First-principles data

With DFT-PBEsol, we obtain for Br substituting for Cl (site 2 of 3) in β-Y2NCl3 in C2/m (1 in 18) a substitution energy of 0.5 eV.
With WC, we obtain for the (11-20) surface of AuCoS2 in P63/mmc (8.3 Å film) (remark: doubtful: it includes the strain energy of another functional's geometry) a surface energy σ of 0.8 J/m².